Within DD-PBE0 on HSE06 geometries, nitrogen substituting for silicon in zinc-blende Si$_{0.5}$Ge$_{0.5}$ (F-43m, cubic) (an ordered alloy, charge 0, spin 1/2, about Td symmetry, nucleus: Ge with 4 Si at 2.40 Å, 5.71 Å from the atom with the most spin, mean of 12 alike) (remark: the isotropic part lacks core polarization) is found to have an a$_{iso}$(⁷³Ge) of -1.47 MHz and a b(⁷³Ge) (hyperfine tensor with A∥ = a + 2b) of -0.01 MHz.